Calculated properties

## LaSn in Cmcm, 119Sn Mössbauer spectrum
r²SCAN results
Sn isomer shift δ (vs. CaSnO3 or SnO2): 1.97 mm/s
Sn Mössbauer ΔEQ: 1.42 mm/s
principal EFG component Vzz at the Sn site: -16.8 ×10²¹ V/m²
asymmetry parameter of the electric field gradient at Sn: 0.33

## K4SnAs2F14 in P-1, 119Sn Mössbauer spectrum
r²SCAN results
Sn isomer shift δ (vs. CaSnO3 or SnO2): -0.25 mm/s
Sn Mössbauer ΔEQ: -0.19 mm/s
principal EFG component Vzz at the Sn site: 2.02 ×10²¹ V/m²
asymmetry parameter of the electric field gradient at Sn: 0.83

## Sc3AgAl3Sn2 in P-62m, 119Sn Mössbauer spectroscopy
r²SCAN results
Sn isomer shift δ (vs. CaSnO3 or SnO2): 1.72 mm/s
Sn Mössbauer ΔEQ: 0.86 mm/s
principal EFG component Vzz at the Sn site: -10.4 ×10²¹ V/m²
asymmetry parameter of the electric field gradient at Sn: 0.00

## YPd5Sn2 in Immm, 119Sn Mössbauer spectroscopy
r²SCAN results
Sn isomer shift δ (vs. CaSnO3 or SnO2): 1.81 mm/s
Sn Mössbauer ΔEQ: 1.91 mm/s
principal EFG component Vzz at the Sn site: -23.1 ×10²¹ V/m²
asymmetry parameter of the electric field gradient at Sn: 0.03

## Mg2Pd8Sn in C2/m, 119Sn Mössbauer spectroscopy
r²SCAN results
Sn isomer shift δ (vs. CaSnO3 or SnO2): 1.50 mm/s
Sn Mössbauer ΔEQ: 0.55 mm/s
principal EFG component Vzz at the Sn site: -6.16 ×10²¹ V/m²
asymmetry parameter of the electric field gradient at Sn: 0.67

## Y3Pt3In2Sn in Amm2, 119Sn Mössbauer spectrum
r²SCAN results
Sn isomer shift δ (vs. CaSnO3 or SnO2): 1.68 mm/s
Sn Mössbauer ΔEQ: 0.65 mm/s
principal EFG component Vzz at the Sn site: -7.77 ×10²¹ V/m²
asymmetry parameter of the electric field gradient at Sn: 0.29

## Au7Sn2Ge2 in C2/m, 119Sn Mössbauer spectroscopy
r²SCAN results
Sn isomer shift δ (vs. CaSnO3 or SnO2): 2.46 mm/s
Sn Mössbauer ΔEQ: 0.47 mm/s
principal EFG component Vzz at the Sn site: -5.19 ×10²¹ V/m²
asymmetry parameter of the electric field gradient at Sn: 0.75

## Lu5Sn3O in P63/mcm, 119Sn Mössbauer spectroscopy
r²SCAN results
Sn isomer shift δ (vs. CaSnO3 or SnO2): 1.75 mm/s
Sn Mössbauer ΔEQ: -0.85 mm/s
principal EFG component Vzz at the Sn site: 10.2 ×10²¹ V/m²
asymmetry parameter of the electric field gradient at Sn: 0.10

## Mg6Au5Sn in Immm, 119Sn Mössbauer spectroscopy
r²SCAN results
Sn isomer shift δ (vs. CaSnO3 or SnO2): 2.24 mm/s

## SnSiSe4 in P-42c, 119Sn Mössbauer spectroscopy
r²SCAN+rVV10 results
Sn isomer shift δ (vs. CaSnO3 or SnO2): 1.65 mm/s
Sn Mössbauer ΔEQ: -0.31 mm/s
principal EFG component Vzz at the Sn site: 3.75 ×10²¹ V/m²
asymmetry parameter of the electric field gradient at Sn: 0.00

## YInSn2Cl8 in P-1, 119Sn Mössbauer spectroscopy
r²SCAN+rVV10 results
Sn isomer shift δ (vs. CaSnO3 or SnO2): 3.96 mm/s
Sn Mössbauer ΔEQ: 1.17 mm/s
principal EFG component Vzz at the Sn site: -14.1 ×10²¹ V/m²
asymmetry parameter of the electric field gradient at Sn: 0.19

## La14YSn in P4/mmm, 119Sn Mössbauer spectroscopy
r²SCAN results
Sn isomer shift δ (vs. CaSnO3 or SnO2): 1.80 mm/s
Sn Mössbauer ΔEQ: 0.07 mm/s
principal EFG component Vzz at the Sn site: -0.90 ×10²¹ V/m²
asymmetry parameter of the electric field gradient at Sn: 0.00

## Pd3AuSn in Cmcm, 119Sn Mössbauer spectroscopy
r²SCAN results
Sn isomer shift δ (vs. CaSnO3 or SnO2): 1.72 mm/s
Sn Mössbauer ΔEQ: 0.83 mm/s
principal EFG component Vzz at the Sn site: -9.45 ×10²¹ V/m²
asymmetry parameter of the electric field gradient at Sn: 0.62

## NiSnTe in Pca21, 119Sn Mössbauer spectroscopy
r²SCAN results
Sn isomer shift δ (vs. CaSnO3 or SnO2): 2.31 mm/s
Sn Mössbauer ΔEQ: -1.40 mm/s
principal EFG component Vzz at the Sn site: 16.5 ×10²¹ V/m²
asymmetry parameter of the electric field gradient at Sn: 0.38

## Y2RuSnSi in C2/m, 119Sn Mössbauer spectroscopy
r²SCAN results
Sn isomer shift δ (vs. CaSnO3 or SnO2): 1.79 mm/s
Sn Mössbauer ΔEQ: -1.22 mm/s
principal EFG component Vzz at the Sn site: 14.7 ×10²¹ V/m²
asymmetry parameter of the electric field gradient at Sn: 0.15

## Er3CuSnS7 in P63, 119Sn Mössbauer spectroscopy
r²SCAN results
Sn isomer shift δ (vs. CaSnO3 or SnO2): 1.38 mm/s
Sn Mössbauer ΔEQ: 0.30 mm/s
principal EFG component Vzz at the Sn site: -3.56 ×10²¹ V/m²
asymmetry parameter of the electric field gradient at Sn: 0.00